Computed values

(101) surface of α-cristobalite SiO2 with 4.9 Q³ silanols/nm², band of the antisymmetric Si-O stretch of O bonded to two Si (one mode per cell) at the reacting site before the step O-SiMe3* + AlMe2(OiPr) → O-AlMe(OiPr)* + SiMe4 (earlier: SiMe3(NMe2) binds at O-H and loses NMe2 as HNMe2), computational cell 1.6 nm² in area by r²SCAN+rVV10 (remark: not checked against measurements) => IR intensity per cell from the dynamic dipole normal to the surface 340 km/mol